Simulation summary

crystal  case  theory  remark  energy change for the same dissociation from isolated reactants to the lowest-energy product found, in any bonding arrangement [eV]
wurtzite-structure ZnO(10-10) fluorinated with 11.9 F/nm²  etch step HBr(g) → Br (on 2 Zn) + H (on 1 O), with the surface's O-Zn formed, and F-Zn and O-Zn parted (HBr splitting its H-Br bond, starting over Zn and O), 1.34 nm² surface cell  RPBE//r2SCAN+rVV10  not checked against measurements; other bonds change too; the surface is metastable, as it has a lower form  -0.56